DFT results

formula; space group; case; functional; remark; result; experimental value
SrPdZnSi2; I-4m2; substitutional In impurity at the Zn site, 1 in every 5 substituted; DFT (PBE); -; electronic DOS in a window of about ±0.4 eV centered on the Fermi energy 0.314 states/eV per atom; -
MoW5CoIr; Pmm2; -; DFT (PBE); -; total magnetic moment per atom 0.16 μB per atom; -
W2S3Se; Pmc21; two-dimensional (2D) nanosheet, 2 ML; optB88-vdW; doubtful; conduction band minimum below the vacuum level 4.46 eV; -
Fe3CoNi3; Imm2; -; DFT (PBEsol); -; "electronic DOS in a window of about ±0.2 eV centered on the Fermi energy 1.022 states/eV per atom; degree of spin polarisation around EF -57.85 %; maximum local spin moment 2.540 μ_B"; -
TaMoGe2Si2(100) surface; C2/m; 16.3-Å-thick slab; DFT (PBEsol); -; work function 4.24 eV; -
IrO2(001) surface; Pa-3; 12.2-Å-thick slab; DFT (PBEsol); -; work function 5.52 eV; -
Li4Nb3Mn3Te2O16; Cm; neutral Li vacancy (site 1 of 4), 28-atom cell; DFT (PBE); not the ground state; "total magnetization of the cell 15 μ_B; maximum local spin moment 3.938 μ_B"; -
NiSb2; Pnnm; (010) surface, 15.7 Å film; DFT-LDA; -; γ_surf 1.06 J m⁻²; -
rutile VO2; P42/mnm; (001) surface, 5.6 Å film; PBE+U; -; conduction band minimum below the vacuum level 4.95 eV; -
Zr3CN2(001) surface; Immm; 19.5-Å-thick slab; DFT (PBE); -; computed band gap Eg 0.00 eV; -
Na6PbO5(100) surface; I4mm; 3.9-Å-thick slab; PET-OMAD-S+D3(BJ) (machine-learned potential); -; γ_surf 1.41 J m⁻²; -
NiAg2Cu3(100) surface; C2/m; 15.9-Å-thick slab; DFT (PBEsol); -; γ_surf 1.49 J m⁻²; -
WMo3Te8; Pmm2; neutral Te vacancy (site 2 of 4), 24-atom cell; PBE0@PBE; -; "computed width of the largest electronic gap close to EF 1.451 eV; computed energy separation between the highest filled and lowest empty states 1.451 eV"; -
Ca; -; (110)-oriented film, thickness: approx. 10 Å; DFT (PBEsol); -; electronic DOS in a window of about ±0.2 eV centered on the Fermi energy 1.372 states/eV per atom; -
MgIn3; Pm-3m; Li substituting for Mg, 1 in 8; DFT (PBE); -; "cell length a 4.655 Å; average distance from the dopant site to its 12 nearest neighbors 3.275 Å; change in cell volume per atom -0.383 %"; -
InGaAl4N6; Cm; neutral vacant Al site (site 3 of 4), vs. pure elements, 24 atoms/cell; DFT (r2SCAN); -; E_f 9.23 eV; -
Hf2SnSe6; P-3m1; N substituting for Se (site 1 of 3), 1 in 24; PBE+D3(BJ); -; "cell length a 3.741 Å; lattice constant c 18.08 Å; average distance from the dopant site to its 3 nearest neighbors 2.067 Å; change in cell volume per atom -2.106 %"; -
CoAl6; I4/mmm; (100) surface, 5.6 Å film; optB88-vdW; -; computed band gap Eg 0.00 eV; -
Cd2PI; P3m1; (11-20) surface, 6.5 Å film; revTPSS; doubtful: it includes the strain energy of another functional's geometry; γ_surf 0.21 J m⁻²; -
KSnO3; P4mm; -; DFT (r2SCAN); -; "cell length a 3.781 Å; lattice constant c 5.780 Å"; -
WMoP2Cl2; P3m1; neutral vacant P site (next to 3 Mo), 24-atom host supercell; DFT (PBE); doubtful; "total magnetization of the cell 0.226 μ_B; maximum local spin moment 0.076 μ_B"; -
CuNi3I8; C2/m; two-dimensional (2D) nanosheet, number of layers: 1; r²SCAN+rVV10; -; total magnetic moment per atom 0.53 μB per atom; -
ZrSiC2(11-20) surface; R3m; 9.9-Å-thick slab; DFT (r2SCAN); -; "average nearest-neighbor distance 1.934 Å; slab thickness d between the centres of the outermost atoms 8.689 Å; minimum nearest-neighbour distance 1.811 Å"; -
NaCl-type NaH(110) surface; -; 6.8-Å-thick slab; r²SCAN+D3(BJ); -; VBM depth below vacuum 4.41 eV; -
SnGe9Si2; P3m1; substitutional Ga impurity at the Sn site, 1 in every 4 substituted; DFT (PBEsol); -; "cell length a 4.001 Å; lattice constant c 19.91 Å; average distance from the dopant site to its 4 nearest neighbors 2.434 Å; change in cell volume per atom -1.101 %"; -
In5P2As3(11-20) surface; R3m; 8.6-Å-thick slab; DFT (PBE); -; conduction band minimum below the vacuum level 4.08 eV; -
LiMoC2(11-20) surface; R-3m; 4.6-Å-thick slab; DFT (PBEsol); -; electronic DOS in a window of about ±0.2 eV centered on the Fermi energy 0.480 states/eV per atom; -
Sc2InN3(110) surface; I4/mmm; 6.7-Å-thick slab; DFT (r2SCAN); -; VBM depth below vacuum 4.13 eV; -
r-BN; R3m; two-dimensional (2D) nanosheet, 2 ML; HSE06@PBE; doubtful; conduction band minimum below the vacuum level 0.96 eV; BN (cubic, F-43m): electron affinity = -0.3 eV
NbO2(100) surface; C2/m; 18.4-Å-thick slab; MACE-MPA-0 (machine-learned potential); -; γ_surf 1.03 J m⁻²; -
AlN(110) surface; F-43m; 4.6-Å-thick slab; DFT (PBE); -; conduction band minimum below the vacuum level 3.56 eV; AlN (wurtzite, P63mc): electron affinity = 1.9 eV (298 K)
ScAlBr2Cl4; P-1; -; MS2; doubtful: it includes the strain energy of another functional's geometry; heat of formation -1.74 eV/atom; -